Calculations on the reaction C11H19O2* + H2O → Hthd + OH* at a full inhibitor layer of 2,2,6,6-tetramethyl-3,5-heptanedione (enol) (bound by Hthd → C11H19O2* + ½ H2; 1.9 per nm²) on clean ruthenium (0001) surface (10 Pa gas pressure, 1.57 nm² cell) with transition-state theory on r2SCAN+rVV10 (remark: this method missed its lab check on layers' densities and losses; the loss may only thin the layer; the reference surface relaxed to a lower form) yield a log10 of the site-normalized net reaction rate in s⁻¹ at 150 °C, with competing channels neglected of -3.6, a log10 of the site-normalized net reaction rate in s⁻¹ at 250 °C, with competing channels neglected of 1.0, a log10 of the site-normalized net reaction rate in s⁻¹ at 350 °C, with competing channels neglected of 2.6 and a log10 of the site-normalized net reaction rate in s⁻¹ at 450 °C, with competing channels neglected of 3.4.